Calculated properties

Crystal & System & Method & Remark & Result \\
\hline
SiBrCH3 surface species on a Mo3Si(110) slab with silicon termination & - & rev-vdW-DF2 & some starts fell apart, so it may be short-lived & net Bader charge on the adsorbate -0.14 e; work function change on adsorption (one adsorbate per 1.35 nm²) -0.23 eV; highest harmonic wavenumber of the adsorbate 3038 cm-1 \\
Sn-doped rutile TiO2 (1 Sn replacing Ti in 8 formula units) & film of Cm symmetry, (110) orientation, epitaxially clamped to SnO2 & HSE06 on r²SCAN+rVV10 geometries & not checked against measurements & theoretical band gap 3.59 eV \\
slab model of the orthorhombic Pca21 HfO2 (100) surface (free-standing, 2 cation layers) & polar c axis, 2 O replaced with F (2 F per O) on each face of a 25 Å² surface cell & PBEsol on r²SCAN+rVV10 geometries & not checked against measurements; rough, as the bare film leaves this phase & energy change from the bare film (per O replaced by 2 F, taking up HF and giving off H2O, negative if favorable) -1.911 eV \\
P21/c monoclinic phase of HfO2 with Nd dopants at 18.8% of cation sites and charge-neutralizing O vacancies at 4.69% of sites & σ = 0, single SQS configuration, Hf26Nd6O61 & hybrid DFT (HSE06) & not checked against measurements & mean optical permittivity 4.15 \\